First-principles data

r²SCAN+rVV10 predicts that SiMe3Cl adsorbed on Ge(111), with one H on each top Ge atom (coverage 0.80 per nm², intact) has a distortion energy of the surface on adsorption of 0.00 eV, an E_def(adsorbate) of 0.00 eV, an interaction energy of the deformed adsorbate and surface of -0.28 eV and a non-local dispersion part of the adsorption energy of -0.23 eV.